Computed values

When the reaction Al* + 3 F* + Htfac(g) → AlF2(tfac)(g) + HF(g) (tfac = trifluoroacetylacetonate) at the added Al atom (originally bonded to 5 F) on α-AlF3(01-12) with one added AlF3 unit (1.92 nm² cell) is calculated with RPBE//r2SCAN+rVV10 (remark: r2SCAN+rVV10 missed its lab check on which materials etch), the overall reaction energy per atom removed is 1.08 eV.